We ran MACE-MPA-0 (machine-learned potential) on CaLaRhCo (space group Amm2) (remark: doubtful: it relaxed to a cell whose proportions differ from the given one's by over 8%) and found that its shear modulus (Hill average) is 21.61 GPa, its Young's modulus (Hill average) is 56.86 GPa, its Poisson's ratio (Hill average) is 0.316, its longitudinal speed of sound in a polycrystal is 3.663 km/s, its transverse speed of sound in a polycrystal is 1.901 km/s and its elastic Debye temperature is 220.7 K.